Computed values

Q: What does r²SCAN+rVV10 give for Hf5ZnSb3 (P63/mcm)?
A: The Ep,mid/Ep,max of the three principal plasma energies is 0.87, the solar absorptivity of a planar surface is 44 %, the visible light transmittance of a film 10 nm thick is 23 %, the plasmonic quality factor −ε1/ε2 at 633 nm is 0.00, the reflectivity at 633 nm is 55 % and the polarised reflectance contrast ΔR at 633 nm is 7 points.

Q: What does r²SCAN give for Sc4AsS2 (Cmcm)?
A: The Ep,mid/Ep,max of the three principal plasma energies is 0.97, the solar absorptivity of a planar surface is 50 %, the visible light transmittance of a film 200 nm thick is 0.00 %, the plasmonic quality factor −ε1/ε2 at 555 nm is 0.00, the reflectivity at 555 nm is 42 % and the polarised reflectance contrast ΔR at 555 nm is 5 points.

Task: estimate the r²SCAN result for orthorhombic Cu2GeTe3 (Imm2, orthorhombic) (remark: only rough, in a semimetal).
Answer: Ep,mid/Ep,max of the three principal plasma energies 0.76

Task: estimate the r²SCAN+rVV10 result for cubic RhTe2 (Pa-3, cubic).
Answer: Ep,mid/Ep,max of the three principal plasma energies 1, solar absorptivity of a planar surface 51 %, visible light transmittance of a film 200 nm thick 0.00 %, plasmonic quality factor −ε1/ε2 at 555 nm 0.00, reflectivity at 555 nm 48 % and polarised reflectance contrast ΔR at 555 nm 0 points

Task: estimate the r²SCAN result for ErCu2Ga2 (P4/nmm).
Answer: Ep,mid/Ep,max of the three principal plasma energies 1, solar absorptivity of a planar surface 33 %, visible light transmittance of a film 10 nm thick 41 %, plasmonic quality factor −ε1/ε2 at 633 nm 1.08, reflectivity at 633 nm 69 % and polarised reflectance contrast ΔR at 633 nm 4 points

Q: What does r²SCAN give for L12 Ni3Pt (Pm-3m)?
A: The Ep,mid/Ep,max of the three principal plasma energies is 1, the solar absorptivity of a planar surface is 27 %, the visible light transmittance of a film 200 nm thick is 0.00 %, the plasmonic quality factor −ε1/ε2 at 555 nm is 0.67, the reflectivity at 555 nm is 70 % and the polarised reflectance contrast ΔR at 555 nm is 0 points.

Task: estimate the r²SCAN result for hexagonal Sr2Rh12Sn7 (P-6, hexagonal).
Answer: Ep,mid/Ep,max of the three principal plasma energies 0.64, solar absorptivity of a planar surface 40 %, visible light transmittance of a film 10 nm thick 27 %, plasmonic quality factor −ε1/ε2 at 633 nm 0.26, reflectivity at 633 nm 58 % and polarised reflectance contrast ΔR at 633 nm 0 points

Q: What does r²SCAN+rVV10 give for hexagonal ZrNi2Be3 (P6/mmm, hexagonal)?
A: The Ep,mid/Ep,max of the three principal plasma energies is 0.57, the solar absorptivity of a planar surface is 36 %, the visible light transmittance of a film 10 nm thick is 30 %, the plasmonic quality factor −ε1/ε2 at 633 nm is 0.48, the reflectivity at 633 nm is 60 % and the polarised reflectance contrast ΔR at 633 nm is 14 points.